First-principles data

formula & symmetry & case & method & remark & result \\
\hline
Ba$_4$Nb$_3$O$_{10}$ & I4/mmm, tetragonal & - & DFT-r2SCAN & - & luminous transmittance of a 10 nm thick film 96 %; width of the hyperbolic region 0.00 eV \\
Ir2TaAl & P4/mmm & - & DFT-r2SCAN & - & abs(C$_Q$) for Ta 131 MHz; position of the highest-frequency peak in the tantalum NQR spectrum 28.1 MHz \\
Hf$_5$Co$_4$Cu & P4/mmm, tetragonal & - & r²SCAN + SOC & - & magnetocrystalline anisotropy coefficient 0.11 MJ/m³; MCA energy 0.027 meV per magnetic atom \\
gallium vanadate & Cmcm, orthorhombic & vanadium-on-gallium antisite defect, defect formation energy minimized over growth conditions & r²SCAN with HSE06 band edges & - & formation energy at the VBM for charge state 0 0.28 eV \\
Ti$_5$Mn$_4$ & P-3m1, trigonal & - & DFT-r2SCAN & - & T$_C$ 1060 K; T$_{MF}$ 1410 K; Weiss temperature 1380 K; spin-wave bandwidth 496 meV \\
Hf$_6$AuSn$_2$ & P-62m, hexagonal & - & DFT-r2SCAN & - & electric field gradient V$_{zz}$ at Au 27.4 ×10²¹ V/m²; η$_Q$(Au) 0.00; abs(C$_Q$) for Au 363 MHz; position of the highest-frequency peak in the gold NQR spectrum 181 MHz \\
Fe$_2$Ni$_9$Pd & P4/mmm, tetragonal & - & r²SCAN + SOC & - & magnetocrystalline anisotropy coefficient 0.0086 MJ/m³; MCA energy 0.0006 meV per magnetic atom \\
PdAu2Bi & P4/mmm & 197Au Mössbauer spectrum & DFT-r2SCAN & - & gold quadrupole splitting Δ -1.56 mm/s; electric field gradient V$_{zz}$ at Au -14.7 ×10²¹ V/m²; η$_Q$(Au) 0.00 \\
Mn$_6$CoIr & Amm2, orthorhombic & 193Ir Mössbauer resonance & DFT-r2SCAN & - & iridium quadrupole splitting Δ 1.47 mm/s; electric field gradient V$_{zz}$ at Ir 9.54 ×10²¹ V/m²; η$_Q$(Ir) 0.01 \\
MgB$_2$C$_2$ & Cmce, orthorhombic & $\mathrm{B_{i}}$ & DD-RSH-CAM & further charges may be stable & transition level (3+/+) above E$_v$ 0.60 eV; transition level (3+/+) below E$_c$ 1.38 eV; donor level (+/0) above E$_v$ 1.10 eV; donor ionization energy (+/0) 0.88 eV; acceptor ionization energy (0/−) 1.11 eV; acceptor level (0/−) below E$_c$ 0.87 eV \\
Gd(NO3)(OH)2 & P21 & - & r²SCAN+rVV10 & - & root mean square displacement (RMSD) of H along the crystallographic a axis at 298 K 0.167 Å; √⟨u_b²⟩ of H at 298 K 0.184 Å; H c-axis RMS displacement at 298 K 0.126 Å; root mean square displacement (RMSD) of O along the crystallographic a axis at 298 K 0.119 Å; √⟨u_b²⟩ of O at 298 K 0.114 Å; O c-axis RMS displacement at 298 K 0.101 Å \\
HfNb$_3$Co$_8$ & P3m1, trigonal & - & r²SCAN + SOC & - & Hf orbital moment for magnetization along the a axis -0.026 μB \\
TaNiRuIr & Pmmm, orthorhombic & - & DFT-r2SCAN & - & electric field gradient V$_{zz}$ at Ir 12.9 ×10²¹ V/m²; η$_Q$(Ir) 0.41; abs(C$_Q$) for Ir 254 MHz; position of the highest-frequency peak in the iridium NQR spectrum 130 MHz \\
C$_{12}$H$_{24}$HgI$_2$O$_6$ & C2/m, monoclinic & - & r²SCAN+rVV10 & - & electric field gradient V$_{zz}$ at Hg -46.5 ×10²¹ V/m²; η$_Q$(Hg) 0.01; abs(C$_Q$) for Hg 435 MHz; position of the highest-frequency peak in the mercury NQR spectrum 218 MHz \\
Rh$_2$Pt$_3$Cu$_3$ & Immm, orthorhombic & - & DFT-r2SCAN & - & η$_Q$(Rh) 0.39 \\
α-quartz germanium dioxide & P3$_1$21, trigonal & nearest-neighbor $\mathrm{P_{Ge}}$–$\mathrm{Y_{Ge}}$ pair & PBE0 & Y_Ge can rearrange into a lower defect & binding energy of the complex for ($\mathrm{P_{Ge}}$–$\mathrm{Y_{Ge}}$)$^{+}$ formed from $\mathrm{P_{Ge}}^{+}$ + $\mathrm{Y_{Ge}}^{0}$ (positive if bound) 0.87 eV; binding energy of the complex for ($\mathrm{P_{Ge}}$–$\mathrm{Y_{Ge}}$)$^{0}$ formed from $\mathrm{P_{Ge}}^{+}$ + $\mathrm{Y_{Ge}}^{-}$ (positive if bound) 1.35 eV \\
Sr3ZnBi & C2/m & - & r²SCAN+rVV10 & - & electric field gradient V$_{zz}$ at Zn 3.00 ×10²¹ V/m²; η$_Q$(Zn) 0.75; abs(C$_Q$) for Zn 8.85 MHz; position of the highest-frequency peak in the zinc NQR spectrum 2.44 MHz; electric field gradient V$_{zz}$ at Bi 13.7 ×10²¹ V/m²; η$_Q$(Bi) 0.52 \\
CuAl$_2$ (101)/Ca$_3$BiN (100) Schottky contact & - & - & r²SCAN+rVV10 with HSE06 band edges & this method failed a lab check: a barrier's change between two metals on one substrate & φ$_{Bp}$ -0.02 eV \\
2H-molybdenum disulfide & P6$_3$/mmc, hexagonal & $\mathrm{B_{Mo}}$, defect formation energy minimized over growth conditions & r²SCAN+rVV10 with HSE06 band edges & - & formation energy at the VBM for charge state -1 4.15 eV \\
Ni$_2$IrSi & P4/mmm, tetragonal & - & DFT-r2SCAN & - & electric field gradient V$_{zz}$ at Ni 2.05 ×10²¹ V/m²; electric field gradient V$_{zz}$ at Ir -22.6 ×10²¹ V/m²; η$_Q$(Ir) 0.00 \\
HfVAu$_4$ & P4/mmm, tetragonal & - & r²SCAN + SOC & - & μ$_{orb}$ of V (spins ∥ b) -0.015 μB; m$_L$(V) with spins along the c direction 0.032 μB \\
CuAu4Al3 & I4/mmm & 197Au Mössbauer spectrum & DFT-r2SCAN & - & gold quadrupole splitting Δ 0.70 mm/s; electric field gradient V$_{zz}$ at Au 5.86 ×10²¹ V/m²; η$_Q$(Au) 0.88 \\
K$_3$LiCu$_2$F$_9$ & P-3m1, trigonal & - & r²SCAN shifted to the HSE06 gap & - & refractive index at a wavelength of 589 nm 1.68 \\
CoAlF₅ & Immm & - & r²SCAN+U shifted to the HSE06 gap & - & direct absorption onset at α = 1 μm⁻¹ 6.94 eV; calculated absorption onset relative to the band gap 1.75 eV; direct absorption onset at α = 10 μm⁻¹ 7.38 eV; direct contribution to the absorption coefficient at 589 nm 0.00 per μm; limiting efficiency of a 0.5-micrometre-thick solar cell based on the direct absorption spectrum 0.0 % \\